DFT results

formula, space group, system, method, electron work function [eV]
La2Pd2In, P4/mbm, "(100) surface, ending in In over Pd", r²SCAN, 3.89